Calculated properties

- amorphous InGaZnO_x (In/Ga/Zn molar ratio 2/3/1), Ga atom (bonded to 4 O; 2.29 Å from the defect) at interstitial H (charge -1; as a hydroxyl; nearest metals Ga at 2.3 Å, Ga at 2.3 Å, Ga at 2.7 Å, In at 2.8 Å and In at 2.9 Å): r²SCAN (remark: such values missed their lab check; a learned potential made the glass; metals trap two of the electrons, and in HSE06 such forms are almost never as stable as charge +1) ⁷¹Ga quadrupolar coupling constant C_Q 18.0 MHz, electric-field-gradient (EFG) asymmetry η 0.11
- gas-phase dissociation NbF5(PMe3) → NbF4(PMe3) + F: r2SCAN-D4//ωB97X-D3(BJ) (remark: not checked against measurements) bond dissociation energy at 0 K 5.61 eV
- F/NH-terminated β-Si3N4(0001) (6.0 F/nm², 6.0 NH/nm²), etch step (*N)SiF3 + HCl(g) → *NH + SiClF3(g) (HCl breaking the last Si-N back bond; once the site has reacted with 2 HF), 1.50 nm² surface cell: HSE06-D3(BJ)//r2SCAN+rVV10 (remark: not checked against measurements) adsorption energy of the pre-reaction complex (negative if exothermic) -0.30 eV, reaction energy from separated reactants to separated products -0.24 eV, adsorbed product complex energy with respect to the isolated reactants -0.59 eV, desorption energy of the gas-phase product 0.34 eV
- bilayer of a-Hf0.5Zr0.5O2 on top of a-SiO2, O atom (bonded to 2 Si at 1.70 to 1.73 Å and 1 Zr at 2.27 Å; 3.7 Å from the defect's centre; 0.1 Å into the amorphous Hf0.5Zr0.5O2 from the interface) at an O vacancy (charge +2; 3.1 Å into the amorphous SiO2 from the interface) in a stack: HSE06 ΔSCF (remark: atoms' shifts narrowly missed their lab check; one small model of the interface; includes a wider rearrangement of the stack) O 1s core-level shift relative to the same atom in the defect-free structure 1.78 eV
- bare, unpassivated amorphous Al2O3, surface Al atom (bonded to 3 O, and to C of the adsorbate; level with the adsorbate-free surface's top heavy atom) beside reacted SiMe3(NMe2) (split into C4H12NSi (on Al and O) and CH3 (on Al)), areal coverage of 0.90 per square nanometer: PBEsol ΔSCF on r2SCAN+rVV10 geometries (remark: its lab check passed, but had no case like this; one small patch, and a learned potential made the glass; other products may be lower) Al 2p3/2 binding energy shift relative to the substrate peak -0.94 eV
- h-boron nitride, N_B center, at the measured lattice, charge +1, spin 1/2, about D3h symmetry, nucleus: B with 3 N at 1.44 to 1.45 Å, 4.41 Å from the atom with the most spin, mean of 6 alike: r2SCAN on HSE06 geometries ¹¹B nuclear quadrupole coupling eQV_zz/h 3.74 MHz, N↑ − N↓ in the atom's Voronoi cell 0.001 electrons
- HZO (space group Cmmm), As_i center: DD-RSH-CAM (remark: a lower state may be missing; a charge may not be stable; the carriers may be the host's own; this method missed its lab check) (4-/5-) thermodynamic transition level below the conduction band edge 0.71 eV
- (100) surface of LiF, ligand transfer F* + BBr3 → Br* + BFBr2, which hands Br to a top Li atom (originally bonded to 5 F), 1.18 nm² surface cell: HSE06-D3(BJ)//r2SCAN+rVV10 (remark: r2SCAN+rVV10 missed its lab check on barriers; a lower path may exist; the saddle may be that of another motion) Ea from the adsorbed state 0.50 eV, transition state energy with respect to the separated reactants -0.59 eV, reverse barrier (from the adsorbed state) 0.59 eV
- MoSi2 (space group I4/mmm), V migration by the vacancy mechanism, on Mo's site, paired with a vacancy of Mo, rich limits set by the pure elements or spontaneous vacancies, ignoring other compounds: RPBE on r2SCAN geometries (remark: the same calculation in r2SCAN missed its lab check; may not be converged with the cell's size; an upper bound; diffusion in real samples may be far faster) activation energy of diffusion with equilibrium vacancies, Mo-rich 9.40 eV, activation energy of diffusion with equilibrium vacancies, Si-rich 8.02 eV
- amorphous InGaZnO_x (In/Ga/Zn molar ratio 4/1/1), O atom (bonded to 1 In, 1 Ga and 1 Zn; 3.58 Å from the defect) at an O vacancy holding one H (charge +1; as H on metal; the missing O was bonded to 2 In, 1 Ga and 1 Zn; nearest metals Ga at 1.9 Å, In at 2.3 Å, Zn at 2.5 Å, In at 2.7 Å and In at 3.9 Å): LAK on r2SCAN geometries (remark: such values missed their lab check; a learned potential made the glass) nuclear quadrupole coupling constant C_Q of ¹⁷O 4.49 MHz
- pristine Mo(110), band of the C-C stretch of CH bonded to two C and Mo (mixed with the bend of CH bonded to two C and Mo; the highest in wavenumber of 3 such; one mode per cell) at the reacting site after the step C5H5* → C5H4* + H* (earlier: Cp is adsorbed alone), cell area 1.1 nm²: r2SCAN+rVV10 (remark: the product may have lower forms) d_avg of the bonds involved in the stretching mode 1.435 Å, bond-parallel Cartesian force constant k∥ between the two bonded atoms 25.0 eV/Å², contrib. of named motion to band 46 %
- zinc telluride, Sn_Te center, defect charge -2, carrier-phonon scattering not included: PBEsol (partly with r2SCAN force constants) + T-matrix and Boltzmann transport (remark: the same calculation in r2SCAN missed its lab check on dopants that give free carriers; the defect's scattering is probably a little low; the change in the bonds probably reaches beyond the atoms calculated) defect concentration at which κ_latt(300 K) is 10% below its defect-free value 2e+19 cm^-3, defect concentration at which κ_latt(300 K) is 50% below its defect-free value 2.8e+20 cm^-3